Computed values

Ti2TaVC4 (I-4m2, No. 119) (spin-orbit: if heavy) was studied in Ziman's formula (on r²SCAN's electron-phonon coupling, with PBEsol's spin-orbit correction), where its temperature coefficient of the phonon-limited resistivity at room temperature equals 0.395 % per K.
Sc4TaN5 (Immm) was studied in Ziman's formula (on r²SCAN's electron-phonon coupling, with PBEsol's spin-orbit correction), where its temperature coefficient of the phonon-limited resistivity at room temperature equals 0.392 % per K.